Calculated properties

WTaN (space group P31m, #157) was studied in MS-PBEl (remark: doubtful: it includes the strain energy of another functional's geometry), where its energy of formation equals -0.35 eV per atom.